crystal, case, functional, remark, result
amorphous TiO2 film surface with an areal OH density of 4.1/nm², "reaction EtOH → OEt* + H* (by O-H scission; EtOH = ethanol), 1.46 nm² periodic slab, gas held at 10 Pa", transition-state theory on HSE06-D3(BJ)//r2SCAN+rVV10, r2SCAN+rVV10 missed its lab check on sticking probabilities; one patch of a glass that a learned potential made; the saddle may be that of another motion; with estimated vibrations, decadic logarithm of the rate coefficient in s⁻¹ for reaction out of the adsorbed state at 250 °C 7.6
Cl atom elimination from SiFCl upon gas-phase electron capture to leave the SiF⁻ anion, -, PBE0-D3(BJ)//ωB97X-D3(BJ), not checked against measurements, reaction threshold energy from thermochemistry at 0 K 3.65 eV